DFT results

| crystal | symmetry | case | method | remark | result |
|---|---|---|---|---|---|
| HfO2 (hafnium dioxide) | P3121 | shear strain of +1.5% between the [11-20] and [1-100] directions | PBEsol | doubtful | hole mass (harmonic mean over directions) 1.989 m_e |
| Ag2BiSn | P-6m2 | - | PET-MAD-S 1.6 (machine-learned potential) | - | lowest optical phonon at the zone centre (negative if imaginary) 28.79 cm⁻¹ |
| CoNi3Si8 | Cmmm | +1% biaxial strain in the (001) plane | PBEsol | - | longest distance from Ni to its first shell of neighbours 2.355 Å; strain normal to the (001) plane -0.667 % |
| Ga3P2Sb | P3m1 | - | PBE | - | lattice constant a 4.061 Å; lattice constant c 9.978 Å; density 4.579 g/cm³; mean distance to the nearest neighbour 2.427 Å |
| LiCa2LaTi4O12 | I4/mmm | under an applied pressure of 8 GPa | HSE06 | - | calculated smallest direct gap 3.530 eV |
| GaTe (gallium monotelluride) | - | freestanding sheet, with the lattice vectors of GaSe | r²SCAN | - | electron affinity 3.5 eV |
| CdCu2O3 | P3m1 | +1.6% (0001) biaxial strain | PBEsol | - | density of states within about 0.4 eV of the Fermi level 0.782 states/eV per atom; spin polarisation near the Fermi level -11.63 %; largest spin moment on one atom 0.259 μB; energy relative to the unstrained cell 3.107 meV/atom; mean in-plane stress, positive in tension 2.639 GPa |
| Te2MoO9 | Cmmm | - | CHGNet 0.3.0 (machine-learned potential) | - | shear modulus (Hill average) 76.21 GPa; Young's modulus (Hill average) 187.5 GPa; Poisson's ratio (Hill average) 0.230; longitudinal speed of sound in a polycrystal 6.958 km/s; transverse speed of sound in a polycrystal 4.118 km/s; elastic Debye temperature 547.7 K |
| AgNiCu2Al4 | Pmmm | +4.5% (001) biaxial strain | PBEsol | - | density of states within about 0.2 eV of the Fermi level 0.254 states/eV per atom |
| Ga5AlP5As | Cm | biaxially strained by +1% in the (001) plane, cell otherwise fixed | LDA | - | hole mass (harmonic mean over directions) 0.227 m_e; energy relative to the unstrained cell 2.289 meV/atom; mean in-plane stress, positive in tension 1.901 GPa |
| Zr3Ge3N8 | Imm2 | [001] axis strained uniaxially by -1% | PBE | - | energy relative to the unstrained cell 0.644 meV/atom; uniaxial stress, positive in tension -1.513 GPa |
| SnGe6C | P3m1 | [0001] axis strained uniaxially by +2% | GFN1-xTB (tight binding) | - | volume 22 Å³/atom |
| FePd (iron palladium) | P63/mmc | -2% (0001) biaxial strain | SevenNet-l3i5 (machine-learned potential) | - | volume 14 Å³/atom |
| ordered Si0.5Sn0.5 | P63mc | - | PBEsol | - | density 4.527 g/cm³; mean distance to the nearest neighbour 2.592 Å; lattice constant a 4.226 Å; lattice constant c 6.961 Å; shortest distance from Sn to another atom 2.592 Å |
| MoFeAs8 | P-31c | - | PBE | - | lattice constant a 6.639 Å; lattice constant c 9.465 Å |
| PdAl2 | Fm-3m | - | r²SCAN | - | volume 17 Å³/atom |